Calculated properties

RPBE gives the (101) surface of ErV2Ga4 (I4/mmm) a DFT (RPBE) adsorption energy for C* of 2.13 eV.
RPBE gives full-Heusler MnNi₂Sb (110) a DFT (RPBE) adsorption energy for C* of 2.21 eV, a DFT (RPBE) adsorption energy for O* of 0.09 eV and a difference in energy of adsorption (C minus O) at the GGA-RPBE level of 2.12 eV.
RPBE predicts that the (001) surface of ZrCo2Si2 (I4/mmm) has a DFT (RPBE) adsorption energy for C* of 1.66 eV.
RPBE gives rhombohedral Rh₃MgTe₆ (0001) (R3̄, rhombohedral) a DFT (RPBE) adsorption energy for C* of 4.71 eV, an E_ads of CH₃ (RPBE) of 0.68 eV and a ΔE(*C) − ΔE(*CH₃) (GGA-RPBE) of 4.03 eV.
RPBE gives the (100) surface of NpPd3 (Pm-3m) a DFT (RPBE) adsorption energy for C* of 2.47 eV, a DFT (RPBE) adsorption energy for O* of -1.26 eV and a difference in energy of adsorption (C minus O) at the GGA-RPBE level of 3.73 eV.
RPBE gives tetragonal InPd₅P (001) (P4/mmm, tetragonal) a DFT (RPBE) adsorption energy for C* of 3.19 eV, an E_ads of CH₃ (RPBE) of 1.12 eV and a ΔE(*C) − ΔE(*CH₃) (GGA-RPBE) of 2.06 eV.
RPBE gives monoclinic Ni₂SbAs₂P (110) (Pm, monoclinic) a DFT (RPBE) adsorption energy for C* of 3.35 eV, an E_ads of CH₃ (RPBE) of 0.33 eV and a ΔE(*C) − ΔE(*CH₃) (GGA-RPBE) of 3.02 eV.
RPBE gives tetragonal Pd₂YP₂ (103) (I4/mmm, tetragonal) a DFT (RPBE) adsorption energy for C* of 2.91 eV, an E_ads of CH₃ (RPBE) of 0.72 eV and a ΔE(*C) − ΔE(*CH₃) (GGA-RPBE) of 2.19 eV.
RPBE gives the (001) surface of SmNiSb2 (P4/nmm) a DFT (RPBE) adsorption energy for C* of 3.79 eV, a DFT (RPBE) adsorption energy for O* of -0.89 eV and a difference in energy of adsorption (C minus O) at the GGA-RPBE level of 4.67 eV.
RPBE predicts that hexagonal BiPt₂Sb (112̄0) (P6̄m2, hexagonal) has a DFT (RPBE) adsorption energy for C* of 3.50 eV, an E_ads of CH₃ (RPBE) of 1.11 eV and a ΔE(*C) − ΔE(*CH₃) (GGA-RPBE) of 2.39 eV.
RPBE gives monoclinic Ga₁₁Re₁₀Si₉ (010) (P2, monoclinic) a DFT (RPBE) adsorption energy for C* of 2.29 eV, a DFT (RPBE) adsorption energy for O* of -0.15 eV and a difference in energy of adsorption (C minus O) at the GGA-RPBE level of 2.44 eV.
RPBE gives tetragonal Bi₂NiHo (001) (P4/nmm, tetragonal) a DFT (RPBE) adsorption energy for C* of 3.52 eV and an E_ads of CH₃ (RPBE) of 0.85 eV.